tetragonal Rb2KMnF5 (P4/mbm) by r²SCAN => maximum site-projected spin moment 4.520 μ_B
Al4TeSe2S, sheet, +2% uniaxial strain in its plane, at right angles to a shortest lattice vector by PBEsol+D3 => calculated Eg (direct) 1.479 eV
trigonal Cu2MgSnS4 (P-3m1), pressurized to 2 GPa by SCAN => electronic DOS in a window of about ±0.2 eV centered on the Fermi energy 0.538 states/eV per atom
monoclinic NaMgBO3 (C2/c), +1% strain along [100], no Poisson relaxation by GLLB-SC => effective mass of electrons 0.52 m0
trigonal Hf5ZrN6 (P-3m1) by PBE => electronic DOS in a window of about ±0.4 eV centered on the Fermi energy 0.320 states/eV per atom
trigonal Sn2S2SeTe (P3m1), -1% biaxial strain parallel to (0001) by PBE+D3(BJ) => cell length a 3.761 angstrom, unit-cell edge length c 12.16 angstrom, ρ 5.665 g/cm³, avg. NN distance rNN 2.682 angstrom, shortest S–X distance (X in the first shell) 2.609 angstrom, longest S–neighbour distance in the first coordination sphere 2.613 angstrom
rhombohedral MgInAlO4 (R3m), +0.8% biaxial strain parallel to (0001) by PBEsol => cell length a 3.311 angstrom, unit-cell edge length c 25.00 angstrom, ρ 4.829 g/cm³, avg. NN distance rNN 1.946 angstrom, shortest Al–X distance (X in the first shell) 1.851 angstrom, longest Al–neighbour distance in the first coordination sphere 1.912 angstrom
monoclinic ordered Ge0.5Si2.5N4 (Pm), ε_[010] = +1%, uniaxial by GFN1-xTB (tight binding) => volume per atom 11.6 Å³/atom
AgCu2Ni (F-43m) by SevenNet-0 (machine-learned potential) (remark: without LO-TO splitting) => ω_max(Γ) 213 cm⁻¹
rhombohedral Li2TaNbO6 (R3), +3.6% shear deformation between [0001] and [1-100] by GLLB-SC => calculated band gap Eg 6.67 eV
orthorhombic RuZr2NbN4 (Cmmm) by PET-MAD-S 1.6 (machine-learned potential) => Voigt–Reuss–Hill shear modulus 70.29 GPa, Young's modulus (Voigt–Reuss–Hill average) 193.0 GPa
trigonal WVSeTe3 (P3m1), in the unit cell of WMoSeTe3 by rev-vdW-DF2 => avg. NN distance rNN 2.650 angstrom, mean distance between the vanadium site and the 6 closest atoms 2.608 angstrom